Computed values

a mean-field microkinetic model on rev-vdW-DF2 (worse than guessing on published processes) gives Rh deposition on the Rh(111) substrate by thermal ALD with Rh(acetylacetonate)(CO)2, O2 and H2 dosed in that order (doses: 10 Pa for 2 s then 100 Pa for 10 s then 100 Pa for 10 s, with 5 s purges, acac: acetylacetonate) (remark: this model missed its lab check; the model has no sink for the precursor's carbon, so any that stays limits growth; self-limited growth) a net Rh atom uptake per ALD cycle at 100 °C of 1.5 atoms/nm² and a net Rh atom uptake per ALD cycle at 200 °C of 4.4 atoms/nm².